Computed values

compound  space group  system  theory  computed VBM–CBM gap [eV]  measured
Hf3TiO8  Immm  -  HSE  4.22  -
Ca6Pb2NF  Fm-3m  -  HSE  0.65  -
GaLa₂Pd  Amm2, #38  -  vdW-DF-cx  0.00  -
Ga7P4Sb3  R3m  -  N12-SX  0.40  -
AgAlIrMg  F4̄3m, #216  on the lattice of MgIrRhAl  WC  0.00  -
SrCdOSe  P63mc  -  HSE  2.48  -
Ga2PSb  R3m  -  HISS+SOC  0.37  -
w-boron nitride  P6₃mc, #186  +2.25% shear strain between [11-20] and [1-100]  DD-r²SCANH  7.33  unstrained BN (hexagonal, P63/mmc): band gap = 5.97 eV (bulk)